First-principles data

| compound | space group | functional | result |
|---|---|---|---|
| BaSrMgSb2 | Cmc21 | r2SCAN+rVV10 | conduction-band effective mass along a 0.15 mₑ; c-axis electron effective mass 0.66 mₑ; electron effective mass along b 0.77 mₑ |
| CuIBr3 | P-1 | r2SCAN+rVV10 | me* along [1−10] 0.12 mₑ; effective electron mass at 4° to the [110] direction 4.7 mₑ; conduction-band effective mass at 4° from the normal to the (001) plane 43 mₑ |